Calculated properties

cesium neodymium oxide (CsNdO$_2$) (R-3m, rhombohedral) was studied in SevenNet-l3i5 (machine-learned potential), where its lowest q = 0 optical phonon frequency ν$_{opt}$ (minus sign if imaginary) equals 44.92 1/cm.

Within DFT (PBEsol), intermetallic W$_2$Ti (Cmcm, orthorhombic) is found to have a calculated band gap of 0.00 eV.